Simulation summary

formula & space group & method & result \\
\hline
Sn$_{2}$SeCl$_{2}$ & R$\bar{3}$m & r²SCAN+rVV10 & calculated bandgap 1.17 eV \\
Ca$_{2}$PdGa$_{5}$ & Cmcm & r2SCAN & ħω_p 3.34 eV; v$_{F}$,rms 5.54 ×10⁵ m/s; product of electrical resistivity ρ and carrier mean free path λ 26.8 ×10⁻¹⁶ Ω m²; ω$_{p}$,min 2.55 eV; maximum plasma frequency 4.13 eV; resistivity–mean free path product along the best axis 18.4 ×10⁻¹⁶ Ω m² \\
Sc$_{2}$Pd$_{2}$Ga$_{3}$Al & Cm & r2SCAN & 400–700 nm absorption cross section per volume of a sphere in water in the small-particle limit 17 μm²/μm³; 700–1350 nm absorption cross section per volume of a sphere in water in the small-particle limit 5.5 μm²/μm³ \\
V$_{2}$CTe$_{2}$ & P$\bar{3}$m1 & r²SCAN+rVV10 & occupation n_3d per V atom 3.9; E$_{F}$-referenced center of mass of the occupied V 3d partial DOS -2.53 eV; occupation n_2p per C atom 3.4; E$_{F}$-referenced center of mass of the occupied C 2p partial DOS -4.12 eV; occupation n_5s per Te atom 1.8; E$_{F}$-referenced center of mass of the occupied Te 5s partial DOS -11.64 eV \\
BaLa$_{5}$In$_{3}$ & P$\bar{6}$2m & r2SCAN & orbital-resolved DOS at E$_{F}$ for Ba 5d (eV⁻¹ per Ba atom) 0.44; orbital-resolved DOS at E$_{F}$ for La 5d (eV⁻¹ per La atom) 0.70; orbital-resolved DOS at E$_{F}$ for La 4f (eV⁻¹ per La atom) 0.079; orbital-resolved DOS at E$_{F}$ for In 5s (eV⁻¹ per In atom) 0.016; orbital-resolved DOS at E$_{F}$ for In 5p (eV⁻¹ per In atom) 0.39 \\
CoNi3P2 & Ibam & r2SCAN & B$_{0}$ 204 GPa \\
La$_{4}$PtO$_{7}$ & C2/m & r2SCAN & minimum Pt–O interatomic distance 2.03 Å; minimum La–O interatomic distance 2.30 Å \\
HfNb$_{2}$In & Imm2 & r2SCAN & occupation n_5d per Hf atom 2.9; E$_{F}$-referenced center of mass of the occupied Hf 5d partial DOS -1.65 eV; occupation n_4d per Nb atom 4.3; E$_{F}$-referenced center of mass of the occupied Nb 4d partial DOS -1.52 eV; occupation n_5s per In atom 1.0; E$_{F}$-referenced center of mass of the occupied In 5s partial DOS -6.36 eV \\
Ba$_{3}$Zn$_{2}$In$_{2}$Sn$_{4}$ & P$\bar{3}$m1 & HSE06 & calculated band gap with SOC 0.00 eV \\
Fr$_{2}$H$_{2}$Se & C2/c & r²SCAN+rVV10 shifted to the HSE06 gap & RI (long-wavelength limit) 1.99; high-frequency dielectric constant 3.97; real part of the complex refractive index at 589 nm 2.10; birefringence Δn at long wavelengths 0.025; birefringence at 589 nm 0.034; ν$_{d}$ 12 \\
Pb$_{2}$NbO$_{2}$(SeO$_{3}$)$_{2}$Cl & P2$_{1}$ & r2SCAN & B/G 1.51; v$_{l}$ 3.43 km s⁻¹; transverse sound velocity 2.04 km s⁻¹; Debye velocity 2.25 km s⁻¹; Debye temperature T$_{D}$ 262 K; minimum lattice thermal conductivity 0.64 W/mK \\
BaAuSF & Cmme & r2SCAN & modulus of the sulfur nuclear quadrupole coupling e²Qq/h 20.1 MHz; frequency of the uppermost S NQR line 10.0 MHz; V$_{zz}$(F) 0.173 ×10²¹ V/m²; η$_{Q}$(F) 0.14 \\
BaAgCoF$_{6}$ & P1 & r²SCAN+U & electron density-of-states effective mass 21 m0; effective density of states at the conduction band edge at 300 K 2.4e+21 cm⁻³; E(next same-spin CB) − E(lowest CB) 0.07 eV; m$_{h}$ 7.1 m0; hole density-of-states effective mass 20 m0; effective density of states in the valence band at 300 K 2.3e+21 cm⁻³ \\
BaAgSb & P6$_{3}$/mmc & r²SCAN+rVV10 shifted to the HSE06 gap & n$_{o}$(589 nm) 5.86; refractive index along the c axis at 589 nm 4.07 \\
La6P5F & C2/m & r²SCAN+rVV10 & single-crystal elastic constant C46 15.5 GPa \\
Pd8SnGe2 & Immm & HSE06 & calculated bandgap 0.00 eV \\